ωB97X-D3(BJ) predicts that gaseous FeBr(CO)4⁻ (singlet, anion of: bromotetracarbonyliron) has a Fe-Br distance of 2.492 Å, a shortest Fe-C distance (center to ligand) of 1.747 Å, a longest Fe-C distance (center to ligand) of 1.795 Å, a smallest Br-Fe-C angle of 87 degrees, a largest Br-Fe-C angle of 180 degrees and a smallest C-Fe-C angle of 93 degrees. ωB97X-D3(BJ) predicts that gaseous FeBr2(CO)⁻ (quartet, anion of: dibromo(carbonyl)iron) has a Fe-Br distance (center to ligand) of 2.421 Å, a Fe-C distance of 1.813 Å, a Br-Fe-Br angle of 126 degrees and a Br-Fe-C angle of 117 degrees.